Simulation summary

Within r2SCAN+rVV10, a surface N atom (bonded to 5 Ti, and to Zr of the adsorbate; 0.2 Å above the adsorbate-free surface's top heavy atom) beside intact adsorbed ZrCp(NMe2)3 on bare TiN (100) substrate (coverage = 0.86/nm2) is found to have a length of the shortest nitrogen–titanium bond of 2.14 Å, a longest N–Ti bond length of 2.24 Å and a d(N–Zr_ads) of 2.39 Å.